Simulation summary

Compound	Space group	System	Functional	Result
BaCaIrAgN	Imma	biaxially strained by +1% in the (001) plane, cell otherwise fixed	HSE	density of states within about 0.2 eV of the Fermi level 0.375 states/eV per atom; energy relative to the unstrained cell 3.327 meV/atom; mean in-plane stress, positive in tension 2.294 GPa
YTi2InC	P4/mmm	keeping the ScTi2InC lattice	HSE	density of states within about 0.2 eV of the Fermi level 0.473 states/eV per atom
SrTiPt2In	I-4m2	-	HSE	density of states within about 0.2 eV of the Fermi level 0.762 states/eV per atom; elastic constant C11 90.95 GPa; elastic constant C12 113.6 GPa; elastic constant C13 92.04 GPa; elastic constant C33 169.8 GPa; elastic constant C44 16.16 GPa
epsilon-FeSi-type NiSi	-	-1.2% [001] uniaxial strain	GGA-PBEsol	density of states within about 0.2 eV of the Fermi level 0.327 states/eV per atom; energy relative to the unstrained cell 0.635 meV/atom; uniaxial stress, positive in tension -1.148 GPa
Fe2CoGe	P4/mmm	ε_biax = +1% in the (100) plane	optB88-vdW	density of states within about 0.2 eV of the Fermi level 0.947 states/eV per atom; mean Fermi velocity 1.860 10⁵ m/s; spin polarisation near the Fermi level -69.93 %; largest spin moment on one atom 2.355 μB
SnPt2Se6	P-3m1	ε_biax = +1% in the (0001) plane	DFT-LDA	density of states within about 0.2 eV of the Fermi level 0.147 states/eV per atom
Sn5Ge2Si3	Imm2	ε_biax = -0.8% in the (100) plane	WC	density of states within about 0.2 eV of the Fermi level 0.111 states/eV per atom
BaLaAgO4	I4mm	-	HSE	density of states within about 0.2 eV of the Fermi level 0.232 states/eV per atom
HfZr3CN2	Imm2	-	mTASK	density of states within about 0.2 eV of the Fermi level 0.534 states/eV per atom
TiNbSnC	P-3m1	-	r2SCAN+rVV10	density of states within about 0.2 eV of the Fermi level 0.447 states/eV per atom
Sc2AsN	P4/mmm	-	PBEsol+SOC	density of states within about 0.2 eV of the Fermi level 0.080 states/eV per atom
FeCoB2	Imm2	-	OFR2	density of states within about 0.2 eV of the Fermi level 0.489 states/eV per atom; mean Fermi velocity 2.646 10⁵ m/s
TaW	Cmmm	-	r²SCAN	density of states within about 0.2 eV of the Fermi level 0.738 states/eV per atom; mean Fermi velocity 6.535 10⁵ m/s; Drude plasma energy (mean over directions) 7.774 eV; resistivity times mean free path, ρλ (mean over directions) 6.392 10⁻¹⁶ Ω m²
Sr2Ru2NiIrAs4	C222	-	r2SCAN+SOC	density of states within about 0.2 eV of the Fermi level 0.551 states/eV per atom
SrYAl4	F-43m	ε_biax = +1% in the (110) plane	HSE12s+SOC	density of states within about 0.2 eV of the Fermi level 0.477 states/eV per atom; energy relative to the unstrained cell 2.011 meV/atom; mean in-plane stress, positive in tension 1.463 GPa
ZrIn3	I4/mmm	-	r2SCAN+D3(BJ)-ATM	density of states within about 0.2 eV of the Fermi level 0.327 states/eV per atom; mean Fermi velocity 6.893 10⁵ m/s